compound; symmetry; case; method; remark; result
hexagonal NbNaTe2; P-6m2; -; DFT-HSE06; -; calculated band gap 0.7 eV
monoclinic silver metaborate; C2/c; -; MACE-MPA-0+D3(BJ) (machine-learned potential); -; formation energy per atom -1.6 eV atom⁻¹
tetragonal ordered SrMo2Si0.5Ge1.5C; I4mm; -; DFT-PBEsol; -; atomic volume 17 Å3/atom
monoclinic ordered BeSiP1.5Sb0.5; C2; -; LAK; doubtful: it includes the strain energy of another functional's geometry; formation energy per atom -0.2 eV atom⁻¹
trigonal AgScTe2; P-3m1; -; DFT-PBEsol; -; atomic volume 25 Å3/atom
Cu2CdGeSTe3; Cm; -; DFT-PBEsol; -; atomic volume 26 Å3/atom
orthorhombic In3PAs2; Imm2; -; DFT-PBEsol; -; atomic volume 27 Å3/atom
monoclinic CdAu2SiSeTe3; Cm; same cell size and shape as Ag2CdSiSeTe3; r2SCAN+rVV10+SOC; -; calculated direct band gap 0.207 eV
monoclinic ordered In0.5Ga0.5PO4; C2; -; PET-OMat-S (machine-learned potential); without LO-TO splitting; highest optical phonon frequency at Γ 1116 1/cm
orthorhombic CdPb3Te4; Pmmm; -; BEEF-vdW; -; atomic volume 35 Å3/atom
rhombohedral ordered Ge3.5Si2.5C; R3m; -; DFT-r2SCAN; -; "a-axis length 3.738 angstrom; unit cell dimension c 64.75 angstrom; crystal density 4.279 g/cm^3; average nearest-neighbor distance 2.230 angstrom"
NaIrSe2; P-3m1; -; rSCAN; -; atomic volume 21 Å3/atom
monoclinic Ag2SCl6; C2/m; -; HISS; -; calculated direct band gap 3.373 eV
tetragonal CuAgBa2Te2F2; P-4m2; -; DFT-HSE06; -; calculated direct band gap 2.404 eV
tetragonal CuCaO2; P4/mmm; -; DFT-PBEsol; -; lowest zone-center optical phonon frequency (negative if imaginary) 121.5 1/cm
rhombohedral ordered Hg0.75Zn0.25Se0.5Te0.5; R3m; -; Stillinger-Weber (force field); -; atomic volume 29 Å3/atom
monoclinic calcium peroxide; C2/c; -; DFT-HSE06; -; highest Gamma-point phonon wavenumber of the calculated cell 961.1 1/cm
orthorhombic PtRuW2; Pmmm; -; OFR2; -; atomic volume 15 Å3/atom
Mg2Hf3GeO10; Cm; -; MACE-MPA-0 (machine-learned potential); -; atomic volume 13 Å3/atom
cubic beryllium peroxide; Pa-3; -; DFT (LDA); doubtful; directionally averaged hole effective mass (harmonic mean) 1.014 mₑ
monoclinic HgCs2Br3Cl; Cm; -; RS-DDH; -; calculated direct band gap 4.754 eV
V2Co3; I4/mmm; at 16 GPa; DFT-r2SCAN; -; "a-axis length 2.481 angstrom; unit cell dimension c 17.43 angstrom; crystal density 8.631 g/cm^3; average nearest-neighbor distance 2.415 angstrom; shortest center-to-vertex distance in the V coordination polyhedron 2.453 angstrom; longest V–neighbour distance in the first coordination sphere 2.552 angstrom"
monoclinic ordered In0.25Ga0.5Al0.25As; Cm; same cell size and shape as InGa2AlP4; DFT-r2SCAN; without LO-TO splitting; highest optical phonon frequency at Γ 407 1/cm
orthorhombic B4P2AsSb; Pmm2; under 15 GPa; DD-r2SCANH; -; calculated band gap 1.2 eV